Formula	System	Functional	Remark	Band centre of the lowest spin-majority V d band within the conduction band, measured from the valence band maximum [eV]	Bottom of the lowest V d level in the majority-spin channel of the conduction band, relative to the valence band maximum [eV]	Lowest majority-spin V d CB resonance, upper edge above E_v [eV]	Occupancy of the lowest majority-spin V d level in the conduction band [%]	PDOS weight on V of the lowest majority-spin V-d conduction-band level [%]
V-doped SnO2 (P42/mnm, 4.17% of Sn sites substituted, 1.1×10²¹ cm⁻³)	without spin-orbit coupling, periodic arrangement of neutral dopant atoms, undoped bulk r2SCAN cell dimensions	DFT-r2SCAN	not checked against measurements	2.28	2.14	2.41	0.0	82